1. H/Si(100)-(2×1) (1 ML, one H per dimer atom), surface Si atom (bonded to 3 Si, and to Hf of the adsorbate; 0.2 Å above the adsorbate-free surface's top heavy atom) beside the adsorbed product of the step Si-H* + Hf(NEtMe)4 → Si-Hf(NEtMe)3* + HNEtMe, adsorbed at a surface density of 0.85 × 10¹⁴ per cm²: r²SCAN on r²SCAN+rVV10 geometries (remark: the product may have lower forms) Bader effective charge of silicon in the ground state -0.22 e, q$_{Bader}$(Si) with the core hole (hole charge included) -1.36 e
2. amorphous In-Ga-Zn-O (In:Ga:Zn = 2:1:2), O atom (bonded to 1 In, 1 Ga and 1 Zn; 2.71 Å from the defect) at an O vacancy holding two H (charge +2; as one H on metal and a hydroxyl; the missing O was bonded to 2 In, 1 Ga and 1 Zn; nearest metals Zn at 1.9 Å, In at 2.2 Å, Ga at 2.4 Å, In at 2.6 Å and Zn at 3.2 Å): DFT (r2SCAN) (remark: such values missed their lab check; a learned potential made the glass) C_Q(¹⁷O) 4.24 MHz, electric-field-gradient (EFG) asymmetry η 0.47